DFT results

[r2SCAN ΔSCF on r2SCAN+rVV10 geometries] clean Rh(111), surface Rh atom (bonded to 9 Rh, and to Si of the adsorbate; 0.1 Å above the adsorbate-free surface's top heavy atom; one of 3 alike) beside the adsorbed product of the step SiMe3* → SiMe2* + Me* (earlier: SiMe3(NMe2) dissociates at its bond to NMe2), coverage 1.01 per nm² (remark: its lab check passed, but had no case like this; the product may have lower forms): core-level Rh 3d5/2 binding energy (from the Fermi level, calibrated to one measured line) = 306.96 eV, core-level Rh 3d5/2 binding-energy shift (relative to the substrate's own line) = -0.26 eV, initial-state part of the Rh 3d5/2 shift (relative to the substrate's own line) = -0.48 eV, final-state (screening) part of the Rh 3d5/2 shift (relative to the substrate's own line) = 0.22 eV